Calculated properties

r2SCAN+rVV10 gives one adsorbed In atom on the bare (110) surface of NiAl a shortest distance to an Ni atom at the transition state of the lowest-barrier hop of 2.54 Å, a height above the topmost atom of the clean surface at the saddle point of the lowest-barrier hop of 2.40 Å, a Bader charge at the saddle point of the lowest-barrier hop of 0.36 e and an abs(ms) of the adatom from Hirshfeld partitioning, saddle point of the lowest-barrier hop of 0.00 Bohr magnetons.